At the M08-HX level, Cu₂InLaTe₄ [P2/m] shows a calculated band gap Eg of 2.7 eV.

According to DFT-LDA, MgHgS2 [Cm] has a calculated band gap Eg of 1.0 eV.

At the r2SCAN+rVV10 level, C₁₄H₁₀ [P2₁] (1 GPa) shows a calculated band gap Eg of 3.0 eV.

At the HSE06+D3 level, ordered NbReS₃.₅Te₀.₅ [Pm] (uniaxial strain ε = +1% along [010]) shows a calculated band gap Eg of 1.0 eV.

According to DFT (PBEsol), CCrN₂V₂ [I4/mmm] (keeping the CrNb₂CN₂ lattice) has a calculated band gap Eg of 0.0 eV.

According to DSH+SOC, γ-O₂Te [P2₁2₁2₁] (uniaxial strain ε = -2% along [001]) has a calculated band gap Eg of 5.0 eV. Measurements on unstrained O2Te (P41212) find an optical gap of 3.5 eV.

At the r2SCAN-L level, CaHgSr₄ [P4/mmm] shows a calculated band gap Eg of 0.0 eV.

According to HSE06 hybrid DFT, Cs₂ScSe₄Y [P3̄m1] has a calculated band gap Eg of 2.5 eV.

According to PBEsol+D3(BJ), C₆F₈O₄ [P1̄] (uniaxial strain ε = +3% along [100]) has a calculated band gap Eg of 3.1 eV.

At the rev-vdW-DF2 level, Br₅ClO₆Os₃ [Fmm2] (+2% [100] uniaxial strain, lateral dimensions fixed) shows a calculated band gap Eg of 0.0 eV.

According to r2SCAN+D3(BJ), C₄H₅NO₄S [P1̄] ((100) in-plane biaxial strain of +2%, no out-of-plane cell relaxation) has a calculated band gap Eg of 4.0 eV.

According to r2SCAN meta-GGA, Ag₂Al₉Cu₄ [C2] has a calculated band gap Eg of 0.0 eV.

According to HSE06 hybrid DFT, ZrO2 [Pca21] (+1.5% shear strain between [010] and [100]) has a calculated band gap Eg of 5.5 eV. As measured, ZrO2 (phase not stated) has a band gap of 5.8 eV (gate oxide).

At the DFT (PBEsol) level, 15R-SiC [R3m] (+1.5% shear strain between [11-20] and [1-100]) shows a calculated band gap Eg of 1.7 eV. Measurements on unstrained SiC (15R, R3m) find a band gap of 3.02 eV.

According to DFT (PBEsol), CaGa₂Po₄ [I422] has a calculated band gap Eg of 0.0 eV.

At the B1WC level, C₁₄H₁₈Br₂N₂Pd [P1̄] (2 GPa) shows a calculated band gap Eg of 3.6 eV.

According to DFT (PBEsol), Ti3Sn2N5 [C2/m] (-3% biaxial strain in the (010) plane) has a calculated band gap Eg of 0.0 eV.

At the HSE06 hybrid DFT level, Al₂As₇B₃Ga₂ [R3m] (5 GPa) shows a calculated band gap Eg of 1.0 eV.

According to r2SCAN meta-GGA, Cd₃S₂Se₄Zn₃ [P3m1] has a calculated band gap Eg of 1.4 eV.

According to PBEsol+DMFT, Co₂Nb [P6₃/mmc] (-0.8% biaxial strain parallel to (0001)) has a calculated band gap Eg of 0.0 eV. As measured, unstrained Co2Nb (MgCu2 type, Fd-3m) has a band gap of 0 eV (a metal, no gap).

According to LDA+U, V6O [P-31m] has a calculated band gap Eg of 0.0 eV.

At the HSE06 hybrid DFT level, PbCdSeTe [P-4m2] (on the lattice of HgCdSeTe) shows a calculated band gap Eg of 0.9 eV.

According to DFT-LDA, Ga₂N₃P₃Sb₄ [P3m1] has a calculated band gap Eg of 0.0 eV.

According to OFR2, Cu₂MgSe₄Si [I4̄2m] has a calculated band gap Eg of 1.0 eV.